Calculated properties

Q: What does DFT (r2SCAN) give for Co3Ni [Pmmn, no. 59]?
A: The K0 is 229 GPa.

Task: estimate the r²SCAN+U result for Cu5O4 [P-1, no. 2].
Answer: K0 115 GPa